Cd1 Cl2 O2 Pb1 Sn1 in Cm / HSE (remark: doubtful: it includes the strain energy of another functional's geometry) / mixing enthalpy with respect to C2/m Sn2CdO2Cl2 and C2/m Pb2CdO2Cl2 -2.298 meV atom⁻¹